Calculated properties

| compound | space group | case | method | remark | result |
|---|---|---|---|---|---|
| ReRh3As4 | Pm, No. 6 | - | MACE-MPA-0 (machine-learned potential) | - | G_Hill 58.75 GPa; isotropic Young's modulus in the Voigt–Reuss–Hill (VRH) scheme 158.3 GPa; polycrystalline Poisson's ratio ν (Hill average) 0.347; polycrystalline longitudinal sound velocity 4.931 km/s; shear sound speed (polycrystalline) 2.386 km/s; θD from the mean sound velocity 316.9 K |
| NiAs-type BaO | P63/mmc | -2% biaxial strain in the (10-10) plane | r²SCAN | - | average volume per atom 20 Å^3/atom |
| Ti5Co4Al | P4/mmm | - | r²SCAN+rVV10 | - | magnetic moment per atom 0.5 μB per atom |
| Ti5Pt | C2/m | - | r²SCAN | - | density of states within about 0.2 eV of the Fermi energy 1.330 states/eV per atom; G_Hill 57.74 GPa; isotropic Young's modulus in the Voigt–Reuss–Hill (VRH) scheme 152.1 GPa; polycrystalline Poisson's ratio ν (Hill average) 0.317; polycrystalline longitudinal sound velocity 5.416 km/s; shear sound speed (polycrystalline) 2.805 km/s |
| BiCaSeS | R3m, No. 160 | - | MS2 | doubtful: it includes the strain energy of another functional's geometry | ΔHf -1.0 eV per atom |
| InNiMg5 | P4/mmm, No. 123 | - | N12 | - | calculated band-gap energy 0.0 eV |
| GdCuSTe | R-3m | +0.5% uniaxial strain along [0001] | HSE | - | largest on-site spin moment 6.870 μ_B |
| Ca2Si3O8 | C2/m, No. 12 | biaxially strained by -0.5% in the (001) plane | r²SCAN | - | calculated lowest direct bandgap 5.485 eV |
| Sn3Si3N8 | C2, No. 5 | [001] axis strained uniaxially by +1% | GGA-PBEsol | - | electron effective mass 0.25 m_e |
| ZrAg8 | I4/mmm, No. 139 | - | SevenNet-l3i5 (machine-learned potential) | - | ΔHf 0.0 eV per atom |
| ScOI | C2/m, No. 12 | biaxially strained by -2% in the (100) plane | r²SCANh | - | calculated lowest direct bandgap 3.246 eV |
| Ga2PdNiZr8 | P422, No. 89 | - | GGA-PBEsol | - | lowest optical phonon frequency at Γ (imaginary shown as negative) 86.29 cm⁻¹ |
| BaAs3 | C2/m | -2% uniaxial strain along [001] | AM05 | - | density of states within about 0.2 eV of the Fermi energy 0.102 states/eV per atom; E_strain 1.798 meV per atom; longitudinal stress in uniaxial tension (+) or compression (−) -1.055 GPa |
| ZnGaInO4 | R3m, No. 160 | +3% shear deformation between [11-20] and [1-100] | HSE | - | mean distance to the closest neighbouring atom 1.983 Å; d_min(Zn–first shell) 1.984 Å; maximum first-shell Zn–neighbour separation r_max 2.001 Å |
| Y2Ga2Ge2N | I4/mmm | at 5 GPa | PET-OMat-S (machine-learned potential) | - | average volume per atom 18 Å^3/atom |
| NbBiO4 | Cmc21, No. 36 | - | MACE-MPA-0 (machine-learned potential) | - | lowest optical phonon frequency at Γ (imaginary shown as negative) -85.33 cm⁻¹ |
| Ir2Ni | Cmmm | - | GGA-PBEsol | - | density of states within about 0.4 eV of the Fermi energy 1.378 states/eV per atom; spin polarization near EF -1.49 %; largest on-site spin moment 0.325 μ_B; ΔE vs. I4/mmm order 39.63 meV per atom |
| FeSbTe | P21/c, No. 14 | ε = +2.25% along [100], all other strain components zero | GGA-PBEsol | - | hole effective mass (harmonic mean over directions) 0.635 m_e; E_strain 6.742 meV per atom; longitudinal stress in uniaxial tension (+) or compression (−) 4.817 GPa |
| Li3AsO4 | P-43n | - | PBE0-1/3 | - | threshold energy for strong absorption (10 per micrometer) 8.396 eV; optical reflectance for 589 nm light 5.334 %; n at 589 nm 1.601; imaginary refractive index (589 nm) 0.000; n at 193 nm 1.742; imaginary refractive index (193 nm) 0.000 |
| Cu3YB2 | P6/mmm, No. 191 | - | vdW-DF2 | - | density of states within about 0.2 eV of the Fermi energy 0.560 states/eV per atom |
| GaAlTeSSe | Pc, No. 7 | - | GGA-PBEsol | - | hole effective mass (harmonic mean over directions) 0.488 m_e |
| Ti8W | I4/mmm, No. 139 | constrained to the WMo8 lattice | r²SCAN | - | density of states within about 0.2 eV of the Fermi energy 1.761 states/eV per atom |
| Cd8IrCu3 | Pm-3m, No. 221 | - | PET-OMat-S (machine-learned potential) | - | polycrystalline longitudinal sound velocity 3.217 km/s; shear sound speed (polycrystalline) 1.391 km/s; θD from the mean sound velocity 168.8 K |
| Ni2Pt3Fe2 | Cm, No. 8 | biaxially strained by -3% in the (010) plane | r²SCAN | - | magnetic moment per atom 1.2 μB per atom |